Calculated properties

DFT-r2SCAN predicts that Cu₂Fe₁₃Si₄ (space group R3̄m) has a maximum on-site magnetic moment of 2.72 μB, a saturation magnetisation μ_0M_s of 1.64 T, a modulus of the electron spin polarization P(E_F) of 30 % and an energy of the lowest non-ferromagnetic order relative to the ferromagnetic state of 21 meV per magnetic atom.